DFT results

| Crystal | Symmetry | Case | Functional | Remark | Result | measured |
|---|---|---|---|---|---|---|
| Cu₂I₄Mg | I4̄2m | - | DFT (PBEsol) | - | elastic stiffness c13 16.28 GPa; elastic stiffness c33 25.79 GPa; elastic stiffness c44 12.74 GPa; Poisson's ratio (Hill) 0.298; polycrystalline longitudinal elastic wave velocity vl 2.635 km/s; polycrystalline transverse sound velocity 1.414 km/s | - |
| O₅Sn₂Te | P4̄2₁c | - | DFT (PBEsol) | - | elastic stiffness c13 9.28 GPa; elastic stiffness c33 48.79 GPa; elastic stiffness c44 15.07 GPa; Poisson's ratio (Hill) 0.202; polycrystalline longitudinal elastic wave velocity vl 2.785 km/s; polycrystalline transverse sound velocity 1.703 km/s | - |
| Ga₃MnY₂Zn₄ | P4̄m2 | - | DFT (PBEsol) | - | elastic stiffness c13 69.82 GPa; elastic stiffness c33 137.2 GPa; elastic stiffness c44 55.55 GPa; largest on-site spin moment 3.445 μ_B; Poisson's ratio (Hill) 0.284; polycrystalline longitudinal elastic wave velocity vl 4.670 km/s | - |
| CaCrF₆ | R3̄ | - | DFT (PBEsol) | - | elastic stiffness c13 5.45 GPa; elastic stiffness c33 33.19 GPa; elastic stiffness c44 19.00 GPa; largest on-site spin moment 1.688 μ_B; Poisson's ratio (Hill) -0.101; polycrystalline longitudinal elastic wave velocity vl 2.985 km/s | - |
| AlPd₃ | I4/mmm | - | DFT (PBEsol) | - | elastic stiffness c13 176.7 GPa; elastic stiffness c33 224.4 GPa; elastic stiffness c44 89.49 GPa; Poisson's ratio (Hill) 0.385 | - |
| GeMg₂P₄Sn | I4̄ | - | DFT (PBEsol) | - | elastic stiffness c13 54.02 GPa; elastic stiffness c33 80.44 GPa; elastic stiffness c44 40.35 GPa; Poisson's ratio (Hill) 0.310; polycrystalline longitudinal elastic wave velocity vl 5.624 km/s; polycrystalline transverse sound velocity 2.950 km/s | - |
| Co₂Fe₂Si | R3̄m | - | DFT-LDA | - | elastic stiffness c13 125.3 GPa; elastic stiffness c33 455.2 GPa; elastic stiffness c44 98.58 GPa; largest on-site spin moment 2.137 μ_B; magnetocrystalline anisotropy per atom (positive favours an easy axis over an easy plane) 0.089 meV/atom; Ku 1.389 MJ/m³ | - |
| AgNi3Cu2 | P-3m1 | - | DFT (PBEsol) | - | elastic stiffness c13 118.0 GPa; elastic stiffness c33 323.4 GPa; elastic stiffness c44 57.87 GPa; largest on-site spin moment 0.232 μ_B; Poisson's ratio (Hill) 0.334; polycrystalline longitudinal elastic wave velocity vl 5.335 km/s | - |
| GeTa₂ | I4/mmm | - | HSE06 hybrid DFT | - | elastic stiffness c13 116.8 GPa; elastic stiffness c33 435.2 GPa; elastic stiffness c44 86.89 GPa; Poisson's ratio (Hill) 0.282; polycrystalline longitudinal elastic wave velocity vl 4.898 km/s; polycrystalline transverse sound velocity 2.698 km/s | - |
| UPd2Al3 | P6/mmm | - | DFT (PBEsol) | not the ground state | elastic stiffness c13 84.85 GPa; elastic stiffness c33 263.6 GPa; elastic stiffness c44 76.98 GPa; largest on-site spin moment 1.969 μ_B; Poisson's ratio (Hill) 0.275; polycrystalline longitudinal elastic wave velocity vl 5.140 km/s | ordered moment 0.84 μB (hexagonal, for U, staggered moment below the Néel temperature, neutron diffraction) |
| MnSiZn | P4/nmm | - | DFT (PBEsol) | not the ground state | elastic stiffness c13 82.01 GPa; elastic stiffness c33 296.4 GPa; elastic stiffness c44 31.21 GPa; largest on-site spin moment 1.739 μ_B; Poisson's ratio (Hill) 0.328; polycrystalline longitudinal elastic wave velocity vl 5.870 km/s | - |
| Co₂Fe₂Ga₂NiPt | P4̄m2 | - | DFT (PBEsol) | - | elastic stiffness c13 182.6 GPa; elastic stiffness c33 275.3 GPa; elastic stiffness c44 107.0 GPa; largest on-site spin moment 2.754 μ_B; Poisson's ratio (Hill) 0.327; polycrystalline longitudinal elastic wave velocity vl 5.421 km/s | - |
| As₄CaCo₄La | P4/mmm | - | r2SCAN meta-GGA | - | elastic stiffness c13 78.33 GPa; elastic stiffness c33 98.90 GPa; elastic stiffness c44 64.99 GPa; largest on-site spin moment 0.926 μ_B; Poisson's ratio (Hill) 0.269; polycrystalline longitudinal elastic wave velocity vl 4.851 km/s | - |
| As₂Ca₂Sr | P3̄m1 | - | r2SCAN meta-GGA | - | elastic stiffness c13 26.98 GPa; elastic stiffness c33 49.38 GPa; elastic stiffness c44 32.66 GPa; Poisson's ratio (Hill) 0.257; polycrystalline longitudinal elastic wave velocity vl 4.541 km/s; polycrystalline transverse sound velocity 2.597 km/s | - |
| Fe9Co2Ni | P4/mmm | - | DFT (PBEsol) | - | elastic stiffness c13 173.5 GPa; elastic stiffness c33 302.9 GPa; elastic stiffness c44 142.6 GPa; largest on-site spin moment 2.609 μ_B; Poisson's ratio (Hill) 0.295; polycrystalline longitudinal elastic wave velocity vl 6.347 km/s | - |
| GaMgNi | I4mm | - | DFT (PBEsol) | - | elastic stiffness c13 65.33 GPa; elastic stiffness c33 106.4 GPa; elastic stiffness c44 76.05 GPa; Poisson's ratio (Hill) 0.277; polycrystalline longitudinal elastic wave velocity vl 5.053 km/s; polycrystalline transverse sound velocity 2.806 km/s | - |
| Ru₃Ti | I4/mmm | - | DFT (PBEsol) | - | elastic stiffness c13 227.2 GPa; elastic stiffness c33 356.9 GPa; elastic stiffness c44 144.2 GPa; Poisson's ratio (Hill) 0.335; polycrystalline longitudinal elastic wave velocity vl 6.219 km/s; polycrystalline transverse sound velocity 3.100 km/s | - |
| GeMg₂O₆Zr | R3 | - | DFT (PBEsol) | - | elastic stiffness c13 114.2 GPa; elastic stiffness c33 296.7 GPa; elastic stiffness c44 102.1 GPa; Poisson's ratio (Hill) 0.274; polycrystalline longitudinal elastic wave velocity vl 8.053 km/s; polycrystalline transverse sound velocity 4.495 km/s | - |
| Pt5Co2Sn | I4/mmm | - | r2SCAN meta-GGA | - | elastic stiffness c13 168.3 GPa; elastic stiffness c33 266.6 GPa; elastic stiffness c44 55.23 GPa; largest on-site spin moment 2.194 μ_B; Poisson's ratio (Hill) 0.367; polycrystalline longitudinal elastic wave velocity vl 4.162 km/s | - |
| SSbSc₂ | R3̄m | - | DFT (PBEsol) | - | elastic stiffness c13 68.87 GPa; elastic stiffness c33 143.2 GPa; elastic stiffness c44 72.78 GPa; Poisson's ratio (Hill) 0.258; polycrystalline longitudinal elastic wave velocity vl 5.595 km/s; polycrystalline transverse sound velocity 3.195 km/s | - |
| NpPd₂Si₂ | I4/mmm | - | DFT (PBEsol) | not the ground state | elastic stiffness c13 131.9 GPa; elastic stiffness c33 257.3 GPa; elastic stiffness c44 81.20 GPa; largest on-site spin moment 3.415 μ_B; Poisson's ratio (Hill) 0.341; polycrystalline longitudinal elastic wave velocity vl 4.667 km/s | - |
| CrMoV₂ | P4/mmm | at the lattice parameters of V₂CrMn | DFT (PBEsol) | - | elastic stiffness c13 246.3 GPa; elastic stiffness c33 591.6 GPa; elastic stiffness c44 83.02 GPa; largest on-site spin moment 0.000 μ_B; Poisson's ratio (Hill) 0.360; polycrystalline longitudinal elastic wave velocity vl 7.568 km/s | - |
| Cu₂MnPt₂ | R3̄m | at the lattice parameters of Pt₂Cu₂Al | DFT (PBEsol) | - | elastic stiffness c13 126.0 GPa; elastic stiffness c33 306.7 GPa; elastic stiffness c44 61.48 GPa; largest on-site spin moment 3.316 μ_B; Poisson's ratio (Hill) 0.322; polycrystalline longitudinal elastic wave velocity vl 4.434 km/s | - |
| LuSb2O4Cl | P4/mmm | - | DFT (PBEsol) | - | elastic stiffness c13 36.16 GPa; elastic stiffness c33 104.2 GPa; elastic stiffness c44 30.45 GPa; Poisson's ratio (Hill) 0.266; polycrystalline longitudinal elastic wave velocity vl 4.622 km/s; polycrystalline transverse sound velocity 2.609 km/s | - |